First-principles data

HF-mediated Ga–N bond scission in the GaN model cluster GaF2(H2O)-NHGa(OH)2(H2O) in water, 3 additional explicit waters, etchant concentration 1 mol/L, via initial coordination of the entering group to the metal | ωB97M-V/C-PCM//B3LYP-D4 (remark: this method missed its lab check; includes the metal's uptake of water; the metal may hold too few waters; forms with a further bridge, which can be much lower, were left out) | ΔGRC relative to isolated reactants (T = 25 °C): -5.3 kJ mol⁻¹ | Gibbs free energy of the first transition state (Ga-F bond formation and H transfer) relative to the separated reactants at 25 °C: 7.5 kJ mol⁻¹ | G(intermediate) − G(separated reactants) at 25 °C (bond intact, new non-aqua ligand on the metal): -24.2 kJ mol⁻¹ | ΔG‡ of the second TS (Ga–N scission with H transfer, 25 °C) measured from the separated reactants: 22.2 kJ mol⁻¹ | relative free energy of the product complex (PC) at 25 °C, with the sum of the isolated reactants set to zero: -62.1 kJ mol⁻¹
HBr-mediated Cd–Te bond scission in the CdTe model cluster Cd(OH)(H2O)2-TeH in water, 3 extra explicit H2O, [preassociated etchant] = 1 M, via initial coordination of the entering group to the metal | ωB97M-V/C-PCM//B3LYP-D4 (remark: this method missed its lab check; a structure keeps a stray imaginary mode; includes the metal's uptake of water; the metal may hold too few waters) | ΔGRC relative to isolated reactants (T = 25 °C): -91.6 kJ mol⁻¹ | Gibbs free energy of the first transition state (Cd-Br bond formation) relative to the separated reactants at 25 °C: -78.1 kJ mol⁻¹ | G(intermediate) − G(separated reactants) at 25 °C (bond intact, new non-aqua ligand on the metal): -102.5 kJ mol⁻¹ | ΔG‡_TS2 vs. infinitely separated reactants, Cd-O formation with Cd-Te scission, 25 °C: -52.1 kJ mol⁻¹ | relative free energy of the product complex (PC) at 25 °C, with the sum of the isolated reactants set to zero: -61.4 kJ mol⁻¹
the aqueous cleavage of the Si-C bond of Si(OH)3-CH3 (a cluster model of a low-k organosilicate) by HF, 1 further explicit water, etchant at 1 mol/L, associative path | LC-ωPBE-D3(BJ)/SMD//B3LYP-D4 (remark: this method missed its lab check) | ΔGRC relative to isolated reactants (T = 25 °C): 21.1 kJ mol⁻¹ | Gibbs free energy of the first transition state (Si-F bond formation) relative to the separated reactants at 25 °C: 168.7 kJ mol⁻¹ | G(adduct intermediate) − G(separated reactants) at 25 °C: 148.3 kJ mol⁻¹ | G(TS2) − ΣG(isolated reactants) for Si–C bond breaking with H transfer at 25 °C: 167.0 kJ mol⁻¹ | relative free energy of the product complex (PC) at 25 °C, with the sum of the isolated reactants set to zero: -84.9 kJ mol⁻¹
aqueous Si–N bond cleavage in Si(OH)3-NHSiF3 (Si3N4 cluster model) by H2O with the assistance of H3PO4, 1 M etchant, 3 more waters treated explicitly, associative channel | ωB97M-V/C-PCM//B3LYP-D4 (remark: this method missed its lab check) | ΔGRC relative to isolated reactants (T = 25 °C): 12.3 kJ mol⁻¹ | Gibbs free energy of the first transition state (Si-O bond formation and H transfer) relative to the separated reactants at 25 °C: 83.9 kJ mol⁻¹ | Gibbs free energy at 25 °C of adduct intermediate Int1 referenced to the infinitely separated reactants: 65.4 kJ mol⁻¹ | second-intermediate free energy referenced to the free reactants (adduct, 25 °C): 45.5 kJ mol⁻¹ | relative free energy of the product complex (PC) at 25 °C, with the sum of the isolated reactants set to zero: -3.2 kJ mol⁻¹
oxidation of the Si–H bond in the silicon cluster model Si(SiH3)3–H by aqueous H2O2, oxidation by a one-step mechanism, 1 mol dm⁻³ etchant, 3 explicit water molecules added | r²SCAN-D4/SMD//B3LYP-D4 (remark: this method missed its lab check) | ΔGRC relative to isolated reactants (T = 25 °C): 29.4 kJ mol⁻¹ | free-energy barrier from the separated reactants for formation of the Si–O and H–O bonds with cleavage of the Si–H and O–O bonds at 25 °C: 105.0 kJ mol⁻¹ | relative free energy of the product complex (PC) at 25 °C, with the sum of the isolated reactants set to zero: -377.7 kJ mol⁻¹
the aqueous cleavage of the Si-N bond of Si(NH2)2(OH)-NHSiH3 (a cluster model of silicon nitride) by HF, no further explicit waters, etchant at 1 mol/L, associative path | DLPNO-CCSD(T)/CBS//B3LYP-D4 plus ωB97M-V/SMD solvation (remark: this method missed its lab check) | ΔGRC relative to isolated reactants (T = 25 °C): -1.5 kJ mol⁻¹ | Gibbs free energy of the first transition state (Si-F bond formation) relative to the separated reactants at 25 °C: 21.3 kJ mol⁻¹ | Gibbs free energy at 25 °C of adduct intermediate Int1 referenced to the infinitely separated reactants: -71.4 kJ mol⁻¹ | relative free energy of the second transition structure (H transfer) at 25 °C, with the sum of the isolated reactants set to zero: 47.3 kJ mol⁻¹ | second-intermediate free energy referenced to the free reactants (adduct, 25 °C): -6.4 kJ mol⁻¹ | free energy of the third transition state (Si-N bond breaking) with respect to the isolated reactants at 25 °C: 1.6 kJ mol⁻¹
H3PO4-mediated Hf–O bond scission in the HfO2 model cluster Hf(OH)3-OHf(OH)3 in water, 6 additional explicit waters, etchant concentration 1 mol/L, via initial coordination of the entering group to the metal | ωB97M-V/SMD//B3LYP-D4 (remark: this method missed its lab check; includes the metal's uptake of water; the metal may hold too few waters; forms with a further bridge, which can be much lower, were left out) | ΔGRC relative to isolated reactants (T = 25 °C): -150.0 kJ mol⁻¹ | Gibbs free energy of the first transition state (Hf-O bond formation) relative to the separated reactants at 25 °C: -116.8 kJ mol⁻¹ | G(intermediate) − G(separated reactants) at 25 °C (bond intact, new non-aqua ligand on the metal): -172.7 kJ mol⁻¹ | relative free energy of the product complex (PC) at 25 °C, with the sum of the isolated reactants set to zero: -160.4 kJ mol⁻¹
Si-H bond oxidation by aqueous ClO⁻ (SiGe cluster model SiH(GeH3)2-H), with 3 extra water molecules treated explicitly, 1 mol L⁻¹ etchant, oxidation via a multistep mechanism | ωB97M-V/SMD//B3LYP-D4 (remark: this method missed its lab check) | ΔGRC relative to isolated reactants (T = 25 °C): 32.4 kJ mol⁻¹ | Gibbs free energy of the first transition state (Si-O bond formation) relative to the separated reactants at 25 °C: 47.1 kJ mol⁻¹ | G(adduct intermediate) − G(separated reactants) at 25 °C: 41.2 kJ mol⁻¹ | second-transition-state Gibbs free energy relative to the reactant asymptote, H-O forms, Si-H breaks and O-Cl breaks, 25 °C: 100.4 kJ mol⁻¹ | relative free energy of the product complex (PC) at 25 °C, with the sum of the isolated reactants set to zero: -367.0 kJ mol⁻¹
the aqueous cleavage of the Si-Si bond of SiH(SiH3)2-SiH3 (a cluster model of silicon) by water, 6 further explicit waters, in pure water, associative path | ωB97M-V/SMD//B3LYP-D4 (remark: this method missed its lab check) | ΔGRC relative to isolated reactants (T = 25 °C): 20.8 kJ mol⁻¹ | G(adduct intermediate) − G(separated reactants) at 25 °C: 109.7 kJ mol⁻¹ | TS2 free energy referenced to the infinitely separated reactants (Si–Si bond rupture and H transfer, 25 °C): 140.2 kJ mol⁻¹ | relative free energy of the product complex (PC) at 25 °C, with the sum of the isolated reactants set to zero: -29.4 kJ mol⁻¹
aqueous-phase reaction of SiH3-OH with water that breaks the Si–O bond, neat H₂O, associative path, 3 added explicit H₂O | LC-ωPBE-D3(BJ)/SMD//B3LYP-D4 (remark: this method missed its lab check) | ΔGRC relative to isolated reactants (T = 25 °C): 11.6 kJ mol⁻¹ | G(adduct intermediate) − G(separated reactants) at 25 °C: 90.5 kJ mol⁻¹ | relative free energy of the product complex (PC) at 25 °C, with the sum of the isolated reactants set to zero: 11.4 kJ mol⁻¹
Si–Si bond cleavage by water in the Si cluster model SiH2(SiH3)-SiH3 in the aqueous phase, direct mechanism in pure water, no adduct, 6 extra explicit H2O | LC-ωPBE-D3(BJ)/SMD//B3LYP-D4 (remark: this method missed its lab check) | ΔGRC relative to isolated reactants (T = 25 °C): 18.8 kJ mol⁻¹ | Gibbs energy of the first transition state relative to the separated reactants, Si-O forms, Si-Si breaks and 2 H transfers, 25 °C: 125.4 kJ mol⁻¹ | ΔG(INT) relative to isolated reactants (bond cleaved, new group on central atom, T = 25 °C): 124.7 kJ mol⁻¹ | relative free energy of the product complex (PC) at 25 °C, with the sum of the isolated reactants set to zero: -32.0 kJ mol⁻¹
the aqueous oxidation of the Si-Ge bond of SiF3-Ge(GeH3)3 (a cluster model of SiGe) by peracetic acid, 3 further explicit waters, etchant at 1 mol/L, multistep oxidation | LC-ωPBE-D3(BJ)/SMD//B3LYP-D4 (remark: this method missed its lab check) | ΔGRC relative to isolated reactants (T = 25 °C): 28.4 kJ mol⁻¹ | Gibbs free energy of the first transition state (Si-O bond formation and H transfer) relative to the separated reactants at 25 °C: 35.3 kJ mol⁻¹ | Gibbs free energy at 25 °C of adduct intermediate Int1 referenced to the infinitely separated reactants: 27.7 kJ mol⁻¹ | Gibbs energy of the Si–O bond-forming transition state (TS2) at 25 °C measured from the reactants at infinite separation: 52.2 kJ mol⁻¹ | second-intermediate free energy referenced to the free reactants (adduct, 25 °C): 24.5 kJ mol⁻¹ | Gibbs energy of the third transition state relative to the separated reactants (Ge-O forms, Si-Ge breaks and O-O breaks, 25 °C): 55.3 kJ/mol